DFT results

zircon-type hafnium silicate, vacant Si site, charge +2, spin 2, about Cs symmetry, nucleus: Hf with 8 O at 2.06 to 2.30 Å, 4.68 Å from the atom with the most spin; PBEsol on HSE06 geometries (remark: a lower, rearranged state exists; the state is in doubt; the isotropic part lacks core polarization); ¹⁷⁷Hf Fermi contact hyperfine interaction: -5.47 MHz; dipolar ¹⁷⁷Hf hyperfine coupling constant T (A∥ = a_iso + 2T): 0.55 MHz
HfO2 [Pca21], Ti on Hf's site next to Zr on Hf's site, charge -2, spin 1, about C1 symmetry, nucleus: Hf with 7 O at 2.06 to 2.28 Å, 3.51 Å from the atom with the most spin; DD-PBE0 on HSE06 geometries (remark: hardly checked against measurements for such a metal; the electron may be partly the host's own; the isotropic part lacks core polarization); ¹⁷⁷Hf Fermi contact hyperfine interaction: 2.88 MHz; dipolar ¹⁷⁷Hf hyperfine coupling constant T (A∥ = a_iso + 2T): 0.13 MHz